Computed values

- In$_3$Al$_2$AsP$_4$ [P1], titanium dopant on an indium site (site 1 of 3), 1 in 9: DFT-PBE net spin moment of the cell 0.998 μB, largest spin moment on one atom 0.730 μB
- LaYAl2O6 [R32], Pb substituting for Al, 1 in 8: DFT-PBEsol net spin moment of the cell 0.998 μB, largest spin moment on one atom 0.266 μB
- Mg$_3$ZnS$_4$ [P-6m2], indium dopant on a zinc site, 1 in 4: HSEsol (remark: doubtful) net spin moment of the cell 0.500 μB, largest spin moment on one atom 0.174 μB
- beta-Si$_3$N$_4$, carbon dopant on a nitrogen site (site 1 of 2), 1 in 16: DFT-PBE net spin moment of the cell 1 μB, largest spin moment on one atom 0.383 μB
- La$_3$CuGeSe$_7$ [P6$_3$], neutral germanium on the selenium site (site 2 of 3), 24-atom cell: DFT-PBE (remark: doubtful: the moment doesn't fit the electron count, so bands are partly filled on this k-mesh) net spin moment of the cell 1.331 μB, largest spin moment on one atom 0.301 μB
- tetragonal LaOCl [P4/nmm], arsenic dopant on an oxygen site, 1 in 8: BLYP net spin moment of the cell 1 μB, largest spin moment on one atom 0.515 μB
- ZnMn2O4 [I41/amd], neutral Li interstitial, 28-atom cell: r2SCAN0 (remark: not the ground state) net spin moment of the cell 33 μB, largest spin moment on one atom 4.299 μB
- ScAlO$_3$ [R3c], cadmium dopant on an aluminum site, 1 in 8: DFT (LDA) net spin moment of the cell 1 μB, largest spin moment on one atom 0.098 μB
- Hf$_2$ZrMoO$_8$ [Amm2], neutral oxygen vacancy (site 3 of 6), 24-atom cell: DFT-PBE net spin moment of the cell 4.001 μB, largest spin moment on one atom 1.677 μB
- vacancy-ordered double perovskite Cs$_2$PtI$_6$, gallium dopant on a platinum site, 1 in 4: DFT (LDA) (remark: doubtful) net spin moment of the cell 0.499 μB, largest spin moment on one atom 0.029 μB
- c-Si, bismuth substitutional, 1 in 32: TPSS (remark: doubtful) net spin moment of the cell 0.259 μB, largest spin moment on one atom 0.006 μB
- CsKPdBr$_4$ [Pmmm], neutral potassium vacancy, 28-atom cell: DFT (r2SCAN) net spin moment of the cell 1 μB, largest spin moment on one atom 0.123 μB
- MgTi$_2$P$_2$O$_{10}$ [P2$_1$/c], neutral native titanium interstitial, 30-atom cell: DFT-PBEsol (remark: doubtful) net spin moment of the cell 0.486 μB, largest spin moment on one atom 0.289 μB
- BaSrTi$_2$O$_6$ [R3m], phosphorus dopant on an oxygen site (5-fold site), 1 in 18: PBEsol+U (remark: doubtful) net spin moment of the cell 0.200 μB, largest spin moment on one atom 0.065 μB
- anti-CdCl2-type Cs$_2$O [R-3m], nitrogen dopant on an oxygen site, 25% N: revPBE+D3(BJ) net spin moment of the cell 1 μB, largest spin moment on one atom 1.001 μB
- TiGaCl$_6$, neutral chlorine on the gallium site in a sheet, 32-atom cell: DFT-PBE (remark: doubtful: the moment doesn't fit the electron count, so bands are partly filled on this k-mesh) net spin moment of the cell 1.411 μB, largest spin moment on one atom 0.517 μB
- YInN$_2$ [Imm2], cadmium dopant on an yttrium site (site 3 of 4), 1 in 8: DFT-PBE (remark: doubtful) net spin moment of the cell 0.995 μB
- MnZn$_4$Se$_5$ [R3m], bromine dopant on a selenium site (site 1 of 5), 6.67% Br: DFT-PBE net spin moment of the cell 14 μB, largest spin moment on one atom 4.052 μB
- In$_3$AlP$_3$As [P3m1], silicon dopant on a phosphorus site (next to 1 Al and 3 In), 16.7% Si: HSEsol (remark: doubtful) net spin moment of the cell 0.000 μB, largest spin moment on one atom 0.000 μB
- In$_2$AlN$_3$ [Cm], neutral nitrogen vacancy (site 4 of 6), 24-atom cell: DFT (r2SCAN) (remark: doubtful) net spin moment of the cell 0.458 μB, largest spin moment on one atom 0.029 μB
- HfSnSSe$_3$ [P3m1], nitrogen dopant on a sulfur site, 1 in 4: PBE+D3(BJ) (remark: doubtful) net spin moment of the cell 0.441 μB, largest spin moment on one atom 0.094 μB
- B2 KI, tellurium dopant on an iodine site, 1 in 16: LAK net spin moment of the cell 1 μB, largest spin moment on one atom 0.396 μB
- alpha-LiSiNO, manganese dopant on a lithium site, 1 in 8: DFT-PBEsol net spin moment of the cell 4 μB, largest spin moment on one atom 3.721 μB
- BiSbTe$_3$, neutral bismuth on the tellurium site (next to 3 Bi and 3 Sb) in a sheet, 20-atom cell: DFT-PBE (remark: doubtful: the moment doesn't fit the electron count, so bands are partly filled on this k-mesh) net spin moment of the cell 0.771 μB, largest spin moment on one atom 0.116 μB